Simulation summary

According to r2SCAN+rVV10, KCdScBr6 (P-31c) has a potassium electric field gradient (Vzz) of -0.37 ×10²¹ V/m², a potassium electric field gradient (EFG) asymmetry parameter of 0.00, a K quadrupolar coupling magnitude of 0.544 MHz, a highest nuclear quadrupole resonance frequency of potassium of 0.272 MHz, a cadmium electric field gradient (Vzz) of 0.24 ×10²¹ V/m² and a cadmium electric field gradient (EFG) asymmetry parameter of 0.00.

At the DFT-r2SCAN level, rhombohedral Ti2V3W2 (R-3m) shows a titanium electric field gradient (Vzz) of 0.71 ×10²¹ V/m², a titanium electric field gradient (EFG) asymmetry parameter of 0.00, a Ti quadrupolar coupling magnitude of 4.25 MHz, a highest nuclear quadrupole resonance frequency of titanium of 0.912 MHz, a tungsten electric field gradient (Vzz) of -2.34 ×10²¹ V/m² and a tungsten electric field gradient (EFG) asymmetry parameter of 0.00.

According to DFT-r2SCAN, C14 ZrFe2 (P63/mmc) has a zirconium electric field gradient (Vzz) of -0.11 ×10²¹ V/m², a zirconium electric field gradient (EFG) asymmetry parameter of 0.00, a Zr quadrupolar coupling magnitude of 0.456 MHz and a highest nuclear quadrupole resonance frequency of zirconium of 0.137 MHz.

At the DFT-r2SCAN level, Ca2Co2Si2C (C2/m) shows a calcium electric field gradient (Vzz) of -0.54 ×10²¹ V/m², a calcium electric field gradient (EFG) asymmetry parameter of 0.59, a Ca quadrupolar coupling magnitude of 0.529 MHz, a highest nuclear quadrupole resonance frequency of calcium of 0.109 MHz, a cobalt electric field gradient (Vzz) of 3.00 ×10²¹ V/m² and a cobalt electric field gradient (EFG) asymmetry parameter of 0.87.

At the DFT-r2SCAN level, NbNi2B2 (I4/mmm) shows a niobium electric field gradient (Vzz) of -1.82 ×10²¹ V/m², a niobium electric field gradient (EFG) asymmetry parameter of 0.06, a Nb quadrupolar coupling magnitude of 14.1 MHz, a highest nuclear quadrupole resonance frequency of niobium of 2.35 MHz, a nickel electric field gradient (Vzz) of 1.33 ×10²¹ V/m² and a nickel electric field gradient (EFG) asymmetry parameter of 0.45.

According to DFT-r2SCAN, tetragonal CsRh2As2 (I4/mmm) has an arsenic electric field gradient (Vzz) of -6.48 ×10²¹ V/m², an arsenic electric field gradient (EFG) asymmetry parameter of 0.00, an As quadrupolar coupling magnitude of 48.7 MHz and a highest nuclear quadrupole resonance frequency of arsenic of 24.4 MHz.

At the DFT-r2SCAN level, monoclinic Sc3Zn2Al2 (C2/m) shows a zinc electric field gradient (Vzz) of -1.59 ×10²¹ V/m², a zinc electric field gradient (EFG) asymmetry parameter of 0.52, a Zn quadrupolar coupling magnitude of 4.69 MHz, a highest nuclear quadrupole resonance frequency of zinc of 1.34 MHz, an aluminum electric field gradient (Vzz) of -0.98 ×10²¹ V/m² and an aluminum electric field gradient (EFG) asymmetry parameter of 0.50.

At the DFT-r2SCAN level, orthorhombic K2LiMnP2 (Ibam) shows a potassium electric field gradient (Vzz) of -0.60 ×10²¹ V/m², a potassium electric field gradient (EFG) asymmetry parameter of 0.19, a K quadrupolar coupling magnitude of 0.872 MHz, a highest nuclear quadrupole resonance frequency of potassium of 0.438 MHz, a lithium electric field gradient (Vzz) of 0.14 ×10²¹ V/m² and a lithium electric field gradient (EFG) asymmetry parameter of 0.22.

According to DFT-r2SCAN, Fe5Co2 (I4/mmm) has a cobalt electric field gradient (Vzz) of -0.27 ×10²¹ V/m², a cobalt electric field gradient (EFG) asymmetry parameter of 0.00, a Co quadrupolar coupling magnitude of 2.74 MHz and a highest nuclear quadrupole resonance frequency of cobalt of 0.586 MHz.

According to DFT-r2SCAN, Ca4Ag2Zn (R-3m) has a silver electric field gradient (Vzz) of 1.38 ×10²¹ V/m², a silver electric field gradient (EFG) asymmetry parameter of 0.00, a zinc electric field gradient (Vzz) of 1.40 ×10²¹ V/m², a zinc electric field gradient (EFG) asymmetry parameter of 0.00, a Zn quadrupolar coupling magnitude of 4.12 MHz and a highest nuclear quadrupole resonance frequency of zinc of 1.24 MHz.

According to r2SCAN+rVV10, rhombohedral La8Sb3Te4S (R-3m) has an antimony electric field gradient (Vzz) of -1.32 ×10²¹ V/m², an antimony electric field gradient (EFG) asymmetry parameter of 0.67, a Sb quadrupolar coupling magnitude of 17.4 MHz, a highest nuclear quadrupole resonance frequency of antimony of 4.85 MHz, a sulfur electric field gradient (Vzz) of 0.46 ×10²¹ V/m² and a sulfur electric field gradient (EFG) asymmetry parameter of 0.00.

According to DFT-r2SCAN, hexagonal Y3NiAlS7 (P63) has an aluminum electric field gradient (Vzz) of -0.20 ×10²¹ V/m², an aluminum electric field gradient (EFG) asymmetry parameter of 0.00, an Al quadrupolar coupling magnitude of 0.715 MHz and a highest nuclear quadrupole resonance frequency of aluminum of 0.215 MHz.

At the r2SCAN+rVV10 level, orthorhombic Rb2AgVTe4 (Fddd) shows a vanadium electric field gradient (Vzz) of 1.38 ×10²¹ V/m², a vanadium electric field gradient (EFG) asymmetry parameter of 0.66, a V quadrupolar coupling magnitude of 1.73 MHz, a highest nuclear quadrupole resonance frequency of vanadium of 0.354 MHz, a tellurium electric field gradient (Vzz) of -12.6 ×10²¹ V/m² and a tellurium electric field gradient (EFG) asymmetry parameter of 0.65.

At the r2SCAN+rVV10 level, VMoSe2S2 (P-6m2) shows a vanadium electric field gradient (Vzz) of -6.52 ×10²¹ V/m², a vanadium electric field gradient (EFG) asymmetry parameter of 0.00, a V quadrupolar coupling magnitude of 8.20 MHz, a highest nuclear quadrupole resonance frequency of vanadium of 1.76 MHz, a molybdenum electric field gradient (Vzz) of -6.07 ×10²¹ V/m² and a molybdenum electric field gradient (EFG) asymmetry parameter of 0.00.

At the r2SCAN+U level, monoclinic PbCo2(HPO3)3 (Cm) shows a lead electric field gradient (Vzz) of -7.43 ×10²¹ V/m² and a lead electric field gradient (EFG) asymmetry parameter of 0.07.

According to r2SCAN+rVV10, SbI3Br2Cl6 (P-1) has an antimony electric field gradient (Vzz) of 7.62 ×10²¹ V/m², an antimony electric field gradient (EFG) asymmetry parameter of 0.85, a Sb quadrupolar coupling magnitude of 100 MHz, a highest nuclear quadrupole resonance frequency of antimony of 27.1 MHz, a bromine electric field gradient (Vzz) of 86.0 ×10²¹ V/m² and a bromine electric field gradient (EFG) asymmetry parameter of 0.06.